DFT results

hydroxylated β-Ga2O3(010), with 5.8 terminal OH and 5.8 bridging OH per nm², after replacing 11.6 OH per nm² by F, 1.37 nm² cell / HSE06//r2SCAN+rVV10 (remark: a rebuilt layer, which a real surface needn't reach) / ΔV_vac relative to the unmodified surface, referenced to the bulk-like potential in the slab interior 2.82 eV
amorphous In-Ga-Zn oxide (In:Ga:Zn = 4:2:3), In atom (bonded to 5 O and 1 H; to 6 O without the defect; 2.09 Å from the defect) at an O vacancy holding two H (charge +2; as one H on metal and a hydroxyl; the missing O was bonded to 3 In and 1 Zn; nearest metals In at 2.0 Å, Zn at 2.1 Å, In at 2.3 Å, In at 2.7 Å and Ga at 3.1 Å) / LAK on r2SCAN geometries (remark: such values missed their lab check, which had only other elements; a learned potential made the glass; the sign means little, as η is near 1) / C_Q(¹¹⁵In) -105 MHz